Calculated properties

SmPd2Pb [Pmma, No. 51]
functional: DFT-PBEsol
shear modulus G: 29 GPa
Young's modulus: 78 GPa

aluminium diboride [P6/mmm, No. 191]
functional: DFT-r2SCAN
shear modulus G: 126 GPa
Young's modulus: 311 GPa
experiment: Young's modulus 500 GPa (platelet)